Simulation summary

Mg₂Ir₂Si (100) (P4/mbm, No. 127), 12.2 Å thick film
functional: rev-vdW-DF2
WF: 4.22 eV

Ti₃GaC (110) (C2/m, No. 12), 11.8 Å thick film
functional: OFR2
WF: 3.05 eV

CaRuRhC₂ (100) (I4̄m2, No. 119), 3.7 Å thick film
functional: GGA-PBEsol
remark: doubtful
WF: 4.86 eV

NbRuRhAl, (110)-oriented slab, ≈8 Å thick, Al → Cu substitution at the outermost Al sites
functional: r²SCAN
WF: 4.54 eV

CaMg5Pt6 (Cmmm), (010) surface, 12.7 Å film
functional: HSE
WF: 3.94 eV

LaNiGa (P63/mmc), (11-20) surface, 6.4 Å film
functional: GGA-PBEsol
WF: 3.49 eV

L21 YAu₂In (110), 9.7 Å thick film
functional: v2-sregTM
WF: 3.95 eV

Mg3PdAl3Ge2 (P-62m), (10-10) surface, 11.7 Å film
functional: r2SCAN+rVV10
WF: 3.93 eV

Hf₂Pt₃Pd, (110)-oriented slab, ≈7 Å thick, Pd → Rh substitution at the outermost Pd sites
functional: GGA-PBEsol
WF: 4.64 eV

InSb₂Se, 2D sheet
functional: TM
remark: doubtful
WF: 5.29 eV

RbK₂PtO₄ (100) (I4̄m2, No. 119), 12.7 Å thick film
functional: GGA-PBEsol
WF: 4.47 eV

Ca4Al2N, (110) film, about 8 Å thick (on the ordered crystal's own axes), with Ba for the outermost Ca
functional: GGA-PBEsol
WF: 2.28 eV

Pd₈In, (110)-oriented slab, ~12 Å slab cut parallel to the {100} planes of the cubic parent structure
functional: HSE
WF: 4.97 eV

IrCuAl2 (Cmme), (110) surface, 6.4 Å film
functional: rev-vdW-DF2
WF: 5.07 eV

RuCoNiAl (I-4m2), (100) surface, 3.6 Å film
functional: GGA-PBEsol
WF: 4.60 eV

Co₅Ni₂ (001) (C2/m, No. 12), 16.2 Å thick film
functional: GGA-PBEsol
WF: 4.35 eV

YNbN₂ (010) (Pnma, No. 62), 8.1 Å thick film
functional: r²SCAN
WF: 3.40 eV

ZrIr₂Si (001) (Cmcm, No. 63), 10.3 Å thick film
functional: v2-sregTM
WF: 4.49 eV

IrCo (101̄1) (R3̄m, No. 166), 6.8 Å thick film
functional: GGA-PBEsol
WF: 5.20 eV

K2NaCdF6 (I4/m), (100) surface, 9.0 Å film
functional: HISS
WF: 9.37 eV

Sr₂Mn₃As₂O₂ (100) (I4/mmm, No. 139), 5.8 Å thick film
functional: vdW-DF
WF: 2.67 eV

Ba₂PdAu₆Si (112̄0) (R3̄m, No. 166), 9.9 Å thick film
functional: GGA-PBEsol
WF: 4.13 eV

VNi2Al (Fm-3m), (110) surface, 4.1 Å film
functional: r²SCAN
WF: 4.77 eV

ordered Ta₀.₆Nb₀.₄W (110) (P2/m, No. 10), 4.7 Å thick film
functional: HSE
WF: 4.00 eV